Simulation summary

formula	symmetry	theory	result
Eu2Co2GeC	Immm	r2SCAN	mean Bader basin volume (Eu) 20.2 Å³; mean Bader basin volume (Co) 16.2 Å³; mean Bader basin volume (Ge) 23.7 Å³; mean Bader basin volume (C) 13.6 Å³
HgS2O7	P21/c	r2SCAN	mean Bader basin volume (Hg) 18.2 Å³; mean Bader basin volume (S) 3.8 Å³; mean Bader basin volume (O) 16.0 Å³
CsRbPdBr4	Pmmm	r²SCAN+rVV10	mean Bader basin volume (Cs) 37.5 Å³; mean Bader basin volume (Rb) 28.1 Å³; mean Bader basin volume (Pd) 24.9 Å³; mean Bader basin volume (Br) 38.5 Å³
Ca2LaRh	Cmcm	r2SCAN	mean Bader basin volume (Ca) 21.0 Å³; mean Bader basin volume (La) 42.4 Å³; mean Bader basin volume (Rh) 43.4 Å³